Computed values

Calculations on a cluster of 6 iron atoms on hydroxylated monoclinic HfO2(-111) with terminal and bridging OH densities of 2.3 and 2.3 per nm² (lowest-energy isomer identified, without surface reaction) with rev-vdW-DF2 (remark: the same calculation in r2SCAN+rVV10 missed its lab check; rests on an intact structure that is metastable against reacting with the surface) yield an E_b = [n E_adatom/slab − E_cluster/slab − (n − 1) E_slab]/n of 1.41 eV, an adatom detachment energy (one atom, final state an isolated adatom) of 1.69 eV, an excess energy per atom relative to the bulk metal of 1.81 eV, an average binding energy per atom of the supported cluster, free-atom reference (positive = bound) of 3.22 eV, an energy to split into supported clusters of 4 and 2 atoms of 2.01 eV and an energy to split into supported clusters of 3 and 3 atoms of 2.06 eV.

Calculations on K on Zn's site in zincite (ZnO) (charge -1) with GGA-PBEsol yield an interatomic separation r(K-O) for the 3 O atoms closest to K of 2.38 Å, a k_stretch(K–O) for the 3 nearest O atoms of 4.4 eV/Å², a K–O distance (4th nearest O atom) of 2.44 Å and a k_stretch(K–O) for the 4th nearest O of 3.5 eV/Å².

Calculations on the gas-phase oxygen transfer MoCp(CO)(NO) + N2O → MoOCp(CO)(NO) + N2 with ωB97M-V//ωB97X-D3(BJ) (ωB97X-V for some structures) (remark: this method missed its lab check on transition metals' reaction enthalpies) yield an enthalpy change from reactants to products at 298 K of -296.9 kJ/mol, a ΔG_rxn (100 °C, 1 bar) of -297.9 kJ/mol, a ΔG_rxn (200 °C, 1 bar) of -298.3 kJ/mol, a ΔG_rxn (300 °C, 1 bar) of -298.7 kJ/mol and a ΔG_rxn (400 °C, 1 bar) of -299.2 kJ/mol.

Calculations on the band of the torsion of OH bonded to Si (one mode per cell) at the reacting site before the step Hf-O-H* + ZnEt2 → Hf-O-ZnEt* + C2H6 (earlier: HfCl4 binds at O-H and loses Cl as HCl, then H2O replaces the grafted group's Cl with OH, releasing HCl (three times)) on α-cristobalite SiO2(101) surface with 4.9 single silanol groups per nm² (1.6 nm² surface cell) with GGA-PBEsol (remark: not checked against measurements; rough, from few k-points) yield an in-plane IR intensity per cell (x + y) of 69 km/mol.

Calculations on the reaction CoCl2* + Si* → CoCl* + SiCl* on Co/Si-terminated CoSi(100) precovered with 13.7 Si per nm² (1.17 nm² cell) with optB88-vdW//rev-vdW-DF2 (remark: this method puts whole depositions too far uphill; it may split as it lands; the surface itself rearranges; the layer rearranges into a higher form than its reference, and a lower one may exist) yield a reaction energy with each species adsorbed separately of -0.76 eV.

Calculations on Re replacing Si at a full screw dislocation in cubic Si (Fd-3m) (Burgers vector 1/2⟨110⟩, line along ⟨110⟩, core structure: glide set, reconstructed with a double period, one defect per 15.4 Å of line) with r²SCAN (remark: not checked against measurements) yield an ε(0/-1) − E_VBM,bulk at the core of 0.24 eV and a 0/-1 charge-state transition energy in the bulk crystal, away from the dislocation, referenced to the bulk valence band edge of 0.21 eV.

Calculations on a single Co atom adsorbed on a pseudomorphic Ni bilayer on Cu(100) with transition-state theory on PBEsol (remark: not checked against measurements; the added element's arrangement is assumed) yield a per-path rate constant for hopping in the lowest-barrier direction at 25 °C of 0.0078 s⁻¹, a per-path rate constant for hopping in the lowest-barrier direction at 100 °C of 6.9 s⁻¹, a per-path rate constant for hopping in the lowest-barrier direction at 250 °C of 16000 s⁻¹ and a per-path rate constant for hopping in the lowest-barrier direction at 400 °C of 1.2e+06 s⁻¹.

Calculations on a vacancy–Al defect pair (V(Zn)–Al(Zn)) in monoclinic InGaZnO4 (indium gallium zinc oxide) (P2/m) (ordered cation arrangement, net magnetization 1 μB (q = 0), 0 μB (q = -1)) with HSE (remark: one charge is never the lowest (negative U); such values missed their lab check) yield a Franck–Condon shift d_FC in charge state 0, from the geometry of charge state -1 of 0.83 eV, a Huang–Rhys S of the final charge state 0 after a vertical transition at the geometry of charge state -1 of 29, a ħΩ (charge 0, 0/-1 configuration coordinate) of 22 meV, a Franck–Condon shift d_FC in charge state -1, from the geometry of charge state 0 of 1.41 eV, a Huang–Rhys S of the final charge state -1 after a vertical transition at the geometry of charge state 0 of 40 and a ħΩ (charge -1, 0/-1 configuration coordinate) of 32 meV.

With RPBE ΔSCF on r²SCAN+rVV10 geometries, we obtain for an O atom (in ClMoO2; bonded to Mo, and to Ni of the surface) of reacted MoO2Cl2 (split into ClMoO2 (on Ni) and Cl (on Ni)) on bare Ni(111) (coverage 1.20 per nm²) (remark: not checked against measurements; other products may be lower) a BE(O 1s) + Φ(adsorbate-free surface) − BE(O 1s, O bonded to Mo in MoO2Cl2 gas) of -3.27 eV.

With HSE06-D3(BJ)//r²SCAN+rVV10, we obtain for the etch step (*N)2(*NH)SiF + H2O(g) → (*N)(*NH)SiF(OH) + *NH (H2O breaking the Si-N back bond (to *N)) on amorphous Si3N4 terminated with 4.3 F atoms and 4.3 NH groups per nm² (central Si with r(Si–F) = 1.59 Å and r(Si–N) = 1.69, 1.80, 1.84 Å before reaction, scissile bond 1.84 Å, A_cell = 1.16 nm²) (remark: one patch of a glass that a learned potential made; one site of one small amorphous model; the surface is metastable, as it has a lower form) a calculated E_g of the thin slab before reaction, surface states included of 4.96 eV, a pre-reaction highest occupied energy level of the slab with respect to vacuum of -6.93 eV, a lowest unoccupied orbital energy of the initial slab on the absolute vacuum scale of -1.96 eV and a calculated thin-slab energy gap at the reaction saddle point, taking surface states into account of 4.90 eV.

Calculations on a vacancy–C defect pair (V(O)–C(O)) in monoclinic Ga2O3 (charge -1, spin 1/2, on the O site with 3 Ga at a mean 1.91 Å and the O site with 4 Ga at a mean 2.01 Å, about Cs symmetry, nucleus: O with 3 Ga at 1.84 to 1.94 Å, 3.27 Å from the atom with the most spin, mean of 2 alike) with HSE (remark: this charge is never the stable one) yield a ¹⁷O Fermi contact term of -11.8 MHz, an anisotropic ¹⁷O hyperfine coupling constant b (A∥ = a + 2b) of -2.02 MHz, an oxygen-17 quadrupole coupling constant (QCC) of 5.00 MHz, an EFG asymmetry parameter η of 0.37, an integrated spin magnetization in the atom's Voronoi volume of 0.023 electrons and a local s-channel spin population (PAW-sphere projection) of 0.001 electrons.

With r²SCAN+rVV10, we obtain for Co_4 cluster on monolayer MoTe2 (lowest-energy 3D or upright configuration) (remark: an atom lies within the surface) a d_min(Co-Co) in the cluster of 2.28 Å, a min. distance to a surface molybdenum atom of 2.32 Å, a cluster charge by Bader (QTAIM) partitioning of 0.05 e, a μ_spin(cluster), Hirshfeld of 6.3 μ_B and an energy to detach the cluster from the support with its shape held frozen (positive if bound) of 4.44 eV.

Calculations on a vacancy–Sr defect pair (V(O)–Sr(Zr)) in monoclinic ZrO2 (P2_1/c) (charge +1, spin 1/2, on the O site with 3 Zr at a mean 2.09 Å, about C1 symmetry, nucleus: Sr with 7 O at 2.29 to 3.01 Å, part of the defect, 4.24 Å from the atom with the most spin) with r²SCAN on HSE06 geometries (remark: this charge is never the stable one) yield a ⁸⁷Sr quadrupolar coupling constant C_Q of 118 MHz and an integrated spin magnetization in the atom's Voronoi volume of 0.005 electrons.

Calculations on (10-10) cleavage through a layer of substitutional Cd on Al sites in hexagonal AlN (aluminum nitride) (P6_3mc) (wurtzite, 1.62 Cd atoms/nm² (1 per 4 primitive surface cells), charge-neutral supercell, cleaved across an interlayer spacing of 1.79 Å, both faces terminated by Al and N) with HSE06 on r²SCAN geometries (remark: not checked against measurements; may depend on the slab's thickness) yield a segregation energy per Cd atom from the bulk to the relaxed fracture surface (negative for an embrittler) of -2.21 eV, a relative change in relaxed cleavage energy compared with the pristine crystal of -12.2 % and a relaxed work of separation W_sep (both surfaces combined) of 4.10 J/m^2.

With DFT-LDA, we obtain for anatase TiO2 with 1 Ga for Ti and 1 V for Ti in 16 formula units (lowest arrangement found, stress-free, space group P1) (remark: not checked against measurements) a calculated E_g of 1.9 eV.

With PBEsol on HSE06 geometries, we obtain for a H–Mn defect pair (H(i)–Mn(Ga)) in wurtzite GaN (P6_3mc) (charge 0, spin 5/2, about C3v symmetry, nucleus: Ga with 4 N at 1.93 to 1.95 Å, 3.85 Å from the atom with the most spin, mean of 3 alike) (remark: the isotropic part lacks core polarization) an isotropic hyperfine parameter a(⁶⁹Ga) of -0.66 MHz and a b(⁶⁹Ga) (axial hf term, A∥ = a + 2b) of 0.28 MHz.

Calculations on the fragmentation of adsorbed TiCl4 into adsorbed TiCl3 and one chlorine adatom on the Si-terminated (111) face of C54 TiSi2 precovered with iodine at an areal density of 5.9 atoms/nm² (supercell area of 1.36 nm²) with harmonic transition-state theory on rev-vdW-DF2 (remark: this method missed its lab check on clean surfaces' barriers; the layer has a lower arrangement that the search missed; any barrier to entering the layer is left out; only an estimate, as no saddle converged; may be too fast, as any rise to the separated fragments isn't counted) yield a log10 of the reactive sticking probability at 300 °C, assuming no blocking by the layer of -5.4.

With harmonic transition-state theory on r²SCAN+rVV10//rev-vdW-DF2, we obtain for the reaction Al(N(CH3)2)3Cl* → Al(N(CH3)2)2Cl* + N(CH3)2* on Al-terminated D023-ZrAl3(110) (remark: the same calculation in rev-vdW-DF2 missed its lab check on barriers) a log10 k_fwd (s⁻¹) at 200 °C of 9.0, a log10 k_fwd (s⁻¹) at 300 °C of 9.7, a log10 k_fwd (s⁻¹) at 400 °C of 10.1 and a log10 of the site-normalized backward rate constant in s⁻¹ at unit coverages, 300 °C of -2.4.

With rev-vdW-DF2, we obtain for Ti(CH3)Cl3 on Si/Ti-terminated Ti5Si3(0001) (remark: this method missed its lab check on binding energies; the program warned about an electronic state; some starts fell apart, so it may be short-lived) a harmonic free energy of adsorption at 10 Pa and 200 °C of -1.41 eV, a harmonic free energy of adsorption at 10 Pa and 300 °C of -1.13 eV and a harmonic free energy of adsorption at 10 Pa and 400 °C of -0.84 eV.

With HSE06 on r²SCAN geometries, we obtain for an O atom (bonded to 3 Ga; 3.46 Å from the defect) at interstitial H (charge +1; as a hydroxyl; nearest metals Ga at 2.5 Å, Ga at 2.6 Å, In at 2.8 Å, Ga at 2.8 Å and In at 2.9 Å) in amorphous In-Ga mixed oxide with a molar In-to-Ga ratio of 1:5 (remark: such values missed their lab check; a learned potential made the glass) a ¹⁷O quadrupole coupling C_Q (eQV_zz/h) of 4.28 MHz.

With HSE06 on r²SCAN geometries, we obtain for an O atom (bonded to 2 Ga and 1 Zn at 1.87 to 2.00 Å) in amorphous Ga-Zn mixed oxide with a molar Ga-to-Zn ratio of 2:1 (melt-quench model no. 5, without defects) (remark: such values missed their lab check; a learned potential made the glass) a ¹⁷O quadrupole coupling C_Q (eQV_zz/h) of 2.87 MHz.

Calculations on the reaction Ru(Me-amd)2(CO)2(g) + 1/2 SiH(CH3)3(g) → Ru(s) + 1/2 Si(CH3)3(N(C(CH3)(NCH3))(CH3))(g) + 2 CH3NHCHCH2(g) + 2 CO(g) + 1/2 N2(g) (Me-amd: N,N'-dimethylacetamidinate) with r²SCAN+rVV10//rev-vdW-DF2 (remark: this method missed its lab check, putting depositions too far uphill) yield a reaction free energy ΔG(T = 200 °C, p_i = 1 bar for each gas) of 0.10 eV.

Calculations on interstitial H (charge -1) in amorphous Ga-Zn mixed oxide with a molar Ga-to-Zn ratio of 1:1 with r²SCAN (remark: not checked against measurements; a learned potential made the glass; without the cell's charged background, about 0.2 eV higher per unit of positive charge; with the core hole its sign may differ; some sites aren't minima in HSE06; some sites include a lasting rearrangement of the glass; most sites probably have a lower form) yield an initial-state ΔE_B(O 1s) (mean for the defect's O neighbors within 4 Å, referenced to the same atoms in the defect-free cell, averaged over 34 sites) of -0.14 eV, a defect-induced change in the average initial-state 1s binding energy of the same oxygen atoms within 4 Å of the defect (minimum across 34 sites) of -0.29 eV and an initial-state O 1s core-level shift (CLS) in binding energy, averaged over O within a 4 Å radius of the defect versus the same atoms in the pristine host, highest among 34 defect sites of 0.05 eV.

Calculations on the etch step CH3Cl(g) → CH3 (on 1 Al and 2 Ru) + Cl (on 2 Ru) (CH3Cl breaking its C-Cl bond) on (110)-oriented RuAl with a clean surface (1.00 nm² supercell) with r²SCAN+rVV10 (remark: not checked against measurements; its electronic state is in doubt; r2SCAN+rVV10's magnetism here may be an artefact) yield an E(product) − E(separated reactants) of -2.42 eV.

Calculations on V_O near the m-HfO2(001)/a-SiO2 interface (2.6 Å into the monoclinic HfO2 from interface 2, total charge +1, reaction: H in the O vacancy → the vacancy + H on a nearby anion) with r²SCAN (remark: one path at one site in one model; only H's modes are counted; not checked against measurements) yield a ΔE_ZPE‡ (forward, H) of 0.024 eV, a zero-point energy of the transition state minus that of the reactant state, with deuterium of 0.017 eV, a ΔZPE of the reverse barrier with hydrogen of -0.095 eV, a ZPE(transition state) − ZPE(final state) for deuterium of -0.067 eV, a ZPE(final state) − ZPE(initial state), H isotope of 0.119 eV and a ZPE correction to ΔE_rxn with D in place of H of 0.084 eV.

With harmonic transition-state theory on optB88-vdW//rev-vdW-DF2, we obtain for H atom transfer from adsorbed CH3CH2CH3 to the Al-terminated Ni2Al3(10-11) surface, leaving CH3CHCH3* (remark: the same calculation in rev-vdW-DF2 missed its lab check on barriers) a log10 k_fwd (s⁻¹) at 200 °C of 1.9, a log10 k_fwd (s⁻¹) at 300 °C of 3.6, a log10 k_fwd (s⁻¹) at 400 °C of 4.8, a log10 of the site-normalized backward rate constant in s⁻¹ at unit coverages, 300 °C of -0.3 and a base-10 logarithm of the reactive sticking coefficient at 300 °C of -8.2.

Calculations on an O atom (bonded to 1 In and 3 Zn; 3.18 Å from the defect) at interstitial H (charge -1; as a hydroxyl; nearest metals Zn at 2.5 Å, Zn at 2.6 Å, Ga at 2.7 Å, In at 2.7 Å and In at 2.8 Å) in amorphous In-Ga-Zn-O (In:Ga:Zn = 5:1:6) with r²SCAN (remark: such values missed their lab check; a learned potential made the glass; it may ionize in a larger cell; metals trap two of the electrons, and in HSE06 such forms are almost never as stable as charge +1; includes a lasting rearrangement of the glass) yield a ¹⁷O quadrupole coupling C_Q (eQV_zz/h) of -3.01 MHz and an EFG asymmetry parameter η of 0.42.

Calculations on the reaction CH4* → CH3* + H* on Ir(100) with harmonic transition-state theory on RPBE//rev-vdW-DF2 (remark: the reactant is unbound in this method, so this means little) yield a log10 k_fwd (s⁻¹) at 200 °C of 5.2, a log10 k_fwd (s⁻¹) at 300 °C of 6.1 and a log10 k_fwd (s⁻¹) at 400 °C of 6.8.

With rev-vdW-DF2, we obtain for MoOCl3(ads) → MoOCl2(ads) + Cl(ads) on Mo3Si(110) (Si termination, Si precoverage 17.7 nm⁻²) (supercell area of 1.35 nm²) (remark: this method puts whole depositions too far uphill; the surface itself rearranges; an adsorbed state may be short-lived; the search may have missed a lower arrangement of the layer) a reaction energy with each species adsorbed separately of -0.42 eV.

Calculations on an O atom (bonded to 3 In and 1 Zn; 2.96 Å from the defect) at an O vacancy (charge +2; the missing O was bonded to 3 In and 1 Zn; nearest metals Zn at 1.3 Å, In at 2.3 Å, In at 2.4 Å, In at 2.9 Å and Zn at 3.2 Å) in amorphous In-Zn mixed oxide with a molar In-to-Zn ratio of 5:1 with r²SCAN (remark: not checked against measurements; a learned potential made the glass; includes a lasting rearrangement of the glass; without the cell's charged background, about 0.2 eV higher per unit of positive charge; with the core hole its sign may differ) yield an O 1s XPS binding energy shift (initial-state approximation) referenced to the mean of all O sites in the defect-free film of 0.33 eV and an O 1s BE shift (initial state only, same atom, defective minus pristine) of 0.21 eV.

Calculations on the gas-phase dissociation MoMe6 → MoMe5 + CH3 with CCSD(T)//ωB97X-D3(BJ) (remark: not checked against measurements) yield a BDE at 0 K of 1.09 eV.

Calculations on the protonolysis reaction W(OH)3Cl3(g) + H2O(g) → W(OH)4Cl2(g) + HCl(g) with PBE0-D3(BJ)//ωB97X-D3(BJ) (remark: the same calculation in ωB97M-V missed its lab check on activation energies; a lower saddle may exist) yield an activation enthalpy ΔH‡ at 298 K for the singlet pathway from isolated reactants of 50.1 kJ/mol.